First-principles data

## α-cristobalite SiO2(101) with 4.9 Si-H per nm², etch step (*O)3SiH + H2O(g) → (*O)2SiH(OH) + *OH (H2O breaking the Si-O back bond), 1.63 nm² cell
r²SCAN+rVV10 results
remark: this method missed its lab check on barriers
reaction barrier measured from the adsorbed initial state: 1.47 eV
transition-state energy minus the sum of the isolated reactant energies: 1.18 eV
ΔE‡_rev: 0.73 eV
effective activation energy Ea,eff (greatest rise from any state to any later state): 1.47 eV

## one H2O molecule on suspended graphene containing a double vacancy whose 4 edge atoms are replaced by O, at the transition state for permeation
r²SCAN+rVV10 results
pore dilation (average lateral displacement of the closest sheet atoms away from the guest species): 0.14 Å

## Be-doped layered hexagonal ZnO (8.33% of cation sites, layers held flat), in-plane lattice fixed to that of wurtzite (0001) at -3% biaxial strain, one Zn44Be4O48 special quasirandom structure
r2SCAN meta-GGA results
remark: not checked against measurements
relative energy (wurtzite film = 0): 334.9 meV per formula unit

## an O vacancy with added S near the interface of amorphous HfO2 on amorphous InGaZnO4, 0.0 Å into the amorphous HfO2 from interface 1
HISS results
remark: one site in one model; a metastable level in HSE06; the glass itself may hold the carrier; the passivant doesn't stay bonded at the defect; the defect moves or rebonds away from this site; includes a wider rearrangement of the stack; the same calculation in HSE06 missed its lab check
E(+6/+5) − EV, with EV of amorphous InGaZnO4: 3.46 eV

## Ta(110) with 3.3 Cl per nm² on its terrace, etch step *TaOCl + *Cl → TaOCl2(g) (the Ta is an adatom, and takes Cl from the terrace), 1.23 nm² cell
rev-vdW-DF2//r²SCAN+rVV10 results
remark: not checked against measurements
ΔEr for forming the adsorbed products, before they desorb: 0.67 eV
energy change to the adsorbed product in its lowest-energy binding mode found: 0.54 eV

## reaction NiCp(NO)(g) + 2/3 Si3H8(g) → NiSi2(s) + 1/3 CpH(g) + 2/3 C2H2(g) + HCN(g) + CO(g) + 3 H2(g)
CCSD(T) with measured sublimation enthalpies and rev-vdW-DF2's formation energy of the solid results
reaction enthalpy at 298 K: -1.06 eV

## H-decorated B_Si near the (001) Si–SiO2 interface, depth in Si = 7.8 Å, relative to interface 1
HISS results
remark: one site in one model; shallow levels aren't counted
most stable charge state over the full Si bandgap: 0.00 e

## acid hydrolysis of the Ge–O bond in the GeO2 cluster model Ge(OH)3-OGe(OH)3 by aqueous H3O⁺, 1 extra explicit H2O, 1 M etchant, associative mechanism
PBE0-D3(BJ)/SMD//B3LYP-D4 results
remark: this method missed its lab check; the change with temperature is unreliable; with so few waters the barrier may be far off
log10 of the Eyring rate constant per bond (s⁻¹) at 80 °C and 1 M etchant: 3.8
log10 of the Eyring rate constant per bond (s⁻¹) at 160 °C and 1 M etchant: 3.9

## trigonal niobium subnitride (Nb2N) (P-31m), K diffusion by exchange with a vacancy, at a Nb lattice site with a paired Nb vacancy, rich limits bounded by the pure elements or by spontaneously forming vacancies, no competing compounds included
r2SCAN meta-GGA results
remark: this method missed its lab check; diffusion in real samples may be far faster
activation energy of diffusion with equilibrium vacancies, Nb-rich: 5.88 eV
activation energy of diffusion with equilibrium vacancies, N-rich: 4.31 eV

## bixbyite In2O3 (Ia-3), Ga on In's site next to a vacancy of In, on the In site with 6 O neighbours at a mean 2.18 Å and the In site with 6 O neighbours at a mean 2.19 Å, net spin 1 μB at charge -2 and 0 μB at charge -3, in a metastable form at charge -2
DD-r²SCAN results
remark: one charge is never the lowest (negative U); such values missed their lab check
energy released on relaxing charge state -2 from the equilibrium geometry of charge state -3 to its own: 1.12 eV
dimensionless Huang–Rhys coupling constant S for the defect relaxing in charge state -2 from its charge -3 geometry: 35
effective mode energy in charge state -2, one-dimensional -2/-3 configuration coordinate: 28 meV
energy released on relaxing charge state -3 from the equilibrium geometry of charge state -2 to its own: 1.25 eV
dimensionless Huang–Rhys coupling constant S for the defect relaxing in charge state -3 from its charge -2 geometry: 35
effective mode energy in charge state -3, one-dimensional -2/-3 configuration coordinate: 33 meV

## hydroxylated (111)-oriented MgO slab with 13.1 bridged OH groups per nm², W atom (bonded to 6 F, and to O of the surface) of intact adsorbed WF6, coverage 1.09 × 10¹⁴ cm⁻²
r²SCAN ΔSCF on r²SCAN+rVV10 geometries results
remark: not checked against measurements; at best metastable, as a reacted form is lower; a bond of the surface opens; less sure, as electrons probably drifted into a level that the hole pulls down; less sure for a transition metal in a compound
XPS chemical shift of W 4f7/2 vs. W bonded to 6 F in WF6(g): -6.28 eV
W 4f7/2 final-state shift (screening part only) vs. W bonded to 6 F in WF6(g): -1.66 eV

## Br-substituted GaN(0001) (8.6 NH2 replaced per nm², top Ga initially 75% NH2-capped and 25% NH3-capped), 1.05 nm² surface cell
rev-vdW-DF2//r²SCAN+rVV10 results
remark: a rebuilt layer, which a real surface needn't reach; the polar slab has an unscreened field
shift of the vacuum level from the unmodified surface, relative to the potential deep in the slab: 2.48 eV

## cubic aluminium antimonide (AlSb) (F-43m), Sb_Al at the Sb core of the 90° Shockley partial dislocation, Burgers vector 1/6⟨112⟩, line along ⟨110⟩, glide plane (111), core structure: glide set, with the double-period reconstruction, one defect per 17.5 Å of line
r2SCAN meta-GGA results
dNN(Sb), bulk, q = +1: 2.91 Å
Löwdin partial charge of Sb in the bulk for the +1 charge state: 0.20 e
Hirshfeld μ(Sb), bulk site, charge state +1: 0.05 μB

## a-Ga-Zn-O (cation ratio Ga:Zn = 5:1), O atom (neighbours Ga at 1.77 Å (which has 4 O), Zn at 1.86 Å (4 O), Ga at 1.88 Å (4 O)), melt-quench model no. 2, without defects, 1 eV smearing, energy calibration from the experimental ZnO peak position
r²SCAN with half a core hole results
remark: not checked against measurements; a learned potential made the glass
maximum cross-section σ_max of the 1st of 2 O K-edge absorption peaks: 1.17 Mb
maximum cross-section σ_max of O K-edge absorption peak 2 of 2: 0.50 Mb

## HCO adsorbed on Mo(321) precovered with 7.2 Cl per nm², 1.11 nm² cell
rev-vdW-DF2 results
q_ads (Bader): -1.04 e
adsorption-induced work function change: 0.09 eV
highest harmonic vibrational frequency of the adsorbate: 2954 1/cm

## ZrO2(001) thin-film capacitor (monoclinic P21/c phase, Ir(110) electrodes, short-circuited), 8-cation-layer film on the polar-phase lattice, 2-fold axis a parallel to the polar phase's long axis, fcc Ir coherently strained to the film, sharp interfaces, monodomain
r²SCAN+rVV10 results
remark: not checked against measurements
minimum in-plane principal strain applied to the electrode to match the film (positive for tension): -3.1 %
maximum principal strain of the electrode matched to the film (tensile positive): -1.4 %

## a-In-Zn-O (cation ratio In:Zn = 2:1), O atom (bonded to 3 In and 1 Zn at 2.01 to 2.26 Å), quenched, defect-free, sample ID 6
HSE06 on r²SCAN geometries results
remark: such values missed their lab check; a learned potential made the glass
¹⁷O NMR quadrupolar coupling parameter C_Q: 2.27 MHz

## m-hafnium dioxide, complex of a native O interstitial and a Nb atom occupying a Hf lattice site, charge 0, spin 1/2, about C1 symmetry, nucleus: O with 3 Hf at 2.05 to 2.10 Å, 4.4 Å from the atom with the most spin
DD-PBE0 on HSE06 geometries results
remark: this charge is never the stable one; the sign means little, as η is near 1
e²qQ/h for ¹⁷O: -0.84 MHz

## a-In-Zn-O (cation ratio In:Zn = 1:2), O atom (of a hydroxyl; neighbours In at 2.17 Å (which has 5 O), In at 2.33 Å (6 O), In at 2.34 Å (5 O); H at 0.970 Å; 0.97 Å from the defect) at interstitial H (charge +1; as a hydroxyl; nearest metals In at 2.5 Å, In at 2.5 Å, In at 2.6 Å, In at 2.7 Å and In at 3.5 Å)
r2SCAN meta-GGA results
remark: not checked against measurements; a learned potential made the glass; includes a lasting rearrangement of the glass; without the cell's charged background, about 0.2 eV higher per unit of positive charge; with the core hole its sign may differ
ΔEB(O 1s, initial state) with respect to the pristine-film O average: 1.14 eV
initial-state oxygen 1s core-electron binding energy minus that of the same atom without the defect: 1.62 eV

## gaseous AlMeCl, name: chloro(methyl)aluminium
G0W0@ωB97X-D3(BJ)//ωB97X-D3(BJ) results
remark: not checked against measurements
negative of the energy of occupied level 7 relative to vacuum, counted from the highest, degenerate levels grouped: 14.5 eV
negative of the energy of occupied level 8 relative to vacuum, counted from the highest, degenerate levels grouped: 22.4 eV
negative of the energy of occupied level 9 relative to vacuum, counted from the highest, degenerate levels grouped: 24.6 eV

## CH3CH2CH2CH on Rh(100)
rev-vdW-DF2 results
nearest surface Rh distance from adsorbate C: 2.04 Å
nearest surface Rh distance from adsorbate H: 1.90 Å
r(C–H) within the adsorbate: 1.25 Å
d_max(C-C) within the adsorbate: 1.54 Å

## 0.25 ML O(fcc)/Ir(111)-(2×2), Cl atom (in Cl2Ga; bonded to Ga) of reacted GaCl3 (split into Cl2Ga (on Ir) and Cl (on Ir)), coverage 0.98 × 10¹⁴ cm⁻²
r²SCAN on r²SCAN+rVV10 geometries results
remark: other products may be lower
Cl Bader charge (ground state): -0.51 e
Bader charge on core-ionised Cl, counting the hole's positive charge: 0.09 e
Bader electrons gained by the adsorbate upon core-hole creation (overestimates the charge transfer): 0.71

## Ru (P63/mmc), free-standing 2.99 nm thick (0001) film, 14 atomic layers, with 7.9 H atoms/nm² adsorbed in an ordered layer on the top face, 300 K, current along [1-100]
r2SCAN meta-GGA results
remark: not checked against measurements
conductance per unit width in the ballistic limit: 54.3 G₀/nm
ballistic electrical conductance divided by cross-section area: 1.41 ×10¹⁵ S/m²
ballistic conductance per unit area relative to bulk: 1.00
σ/σ_bulk (same constant τ): 0.833
ballistic conductance relative to the clean film along the same crystal direction: 0.956

## trigonal tantalum heminitride (Ta2N) (P-31m), Bi atom occupying a Ta lattice site
r2SCAN meta-GGA results
Bader charge on Bi: 0.01 e
local magnetic moment on Bi: 0 μB
V_rel: 9.1 Å^3
shortest bismuth-nitrogen distance: 2.38 Å
shortest bismuth-tantalum distance: 2.91 Å

## Ge(111) surface with each topmost Ge atom bonded to one H atom, etch step (*Ge)SiBr3 + H2O(g) → *GeH + SiBr3(OH)(g) (H2O breaking the last Si-Ge back bond), 1.25 nm² surface cell
transition-state theory on r²SCAN+rVV10 results
remark: this method missed its lab check on barriers
log10 reaction rate (s⁻¹ per free site, from gas, 1 Torr, 25 °C): -22.0
log10 reaction rate (s⁻¹ per free site, from gas, 1 Torr, 250 °C): -11.8
log10 reaction rate (s⁻¹ per free site, from gas, 1 Torr, 600 °C): -6.2
log₁₀ of the surface reaction rate constant k (s⁻¹) from the adsorbed state at 25 °C: -17.0
log₁₀ of the surface reaction rate constant k (s⁻¹) from the adsorbed state at 250 °C: -5.6

## amorphous In-Ga oxide (In:Ga = 1:5), Ga atom (bonded to 5 O; 3.19 Å from the defect) at an O vacancy with one H 3.0 Å away (charge -1; as H on metal; the missing O was bonded to 3 Ga; the metals nearest to the vacant site are Ga at 1.4 Å, Ga at 1.7 Å, Ga at 2.2 Å, Ga at 3.5 Å and Ga at 3.5 Å)
HSE06 on r²SCAN geometries results
remark: such values missed their lab check; a learned potential made the glass; metals trap two of the electrons, and in HSE06 such forms are almost never as stable as charge +1; includes a lasting rearrangement of the glass; the sign means little, as η is near 1
⁷¹Ga QCC (C_Q): 7.1 MHz

## C diffusion along the Σ9 (111)/(-1-15)[1-10] asymmetric tilt grain boundary in fcc Cu
r2SCAN meta-GGA results
remark: this method missed its lab check; metastable, as the host can rebuild around the defect
interstitial C Em ∥ [1-10]: 0.41 eV
interstitial C Em ∥ [11-2]: 1.70 eV

## isolated slab of 6 cation layers cleaved from bulk Fm-3m fluorite CeO2 parallel to (111), 1×2 cell, bare, 2 Y on Ce sites and 1 O vacancy per 102 Å² cell, dopants in the middle layers
one-shot HSE06 on r²SCAN+rVV10 orbitals and geometries results
remark: not checked against measurements
solution energy (taking up bixbyite Y2O3 and giving off fluorite CeO2): 0.347 eV per Y

## gaseous W(CO)4(thf), name: tetracarbonyl(tetrahydrofuran)tungsten
binary-encounter-Bethe (BEB) theory on G0W0 levels//ωB97X-D3(BJ) results
remark: not checked against measurements
total electron-impact ionization cross section at 50 eV: 29.2 Å²
total electron-impact ionization cross section at 70 eV: 31.4 Å²
total electron-impact ionization cross section at 100 eV: 31.1 Å²
total electron-impact ionization cross section at 200 eV: 25.5 Å²
total electron-impact ionization cross section at 500 eV: 15.4 Å²
total electron-impact ionization cross section at 1000 eV: 9.41 Å²

## amorphous In-Ga-Zn-O (In:Ga:Zn = 1:4:1), Ga atom (bonded to 4 O at 1.81 to 1.89 Å) (the highest in coupling of 4 such), quenched, defect-free, sample ID 3
r2SCAN meta-GGA results
remark: such values missed their lab check; a learned potential made the glass
⁷¹Ga QCC (C_Q): 23.0 MHz
ηQ: 0.87

## Al(EtCp)I2 adsorbed on Al-terminated Ni2Al3(10-11)
r²SCAN+rVV10//rev-vdW-DF2 results
remark: the same calculation in rev-vdW-DF2 missed its lab check on binding energies; an adsorbate's ring lies on the surface, and has nearly left its metal; some starts fell apart, so it may be short-lived
harmonic Gibbs free energy of adsorption at 10 Pa and 200 °C: -1.48 eV
harmonic Gibbs free energy of adsorption at 10 Pa and 300 °C: -1.18 eV
harmonic Gibbs free energy of adsorption at 10 Pa and 400 °C: -0.89 eV

## amorphous Ga-Zn oxide (Ga:Zn = 2:1), O atom (neighbours Ga at 1.83 Å (which has 4 O), Ga at 1.85 Å (4 O), Zn at 1.98 Å (4 O)), defect-free, quenched sample 6, 1 eV broadening, energy scale calibrated to ZnO's measured peak
r²SCAN with a full core hole results
remark: such values missed their lab check; a learned potential made the glass
O K-edge onset energy (σ = 0.25 Mb): 532.63 eV
centre of gravity of the oxygen K-edge X-ray absorption spectrum over 528–548 eV: 538.85 eV
O K-edge XANES peak energy (peak 1 of 3): 534.3 eV
O K-edge XAS peak position (peak 2 of 3): 539.5 eV
E_peak (O K-edge absorption, peak 3 of 3): 542.9 eV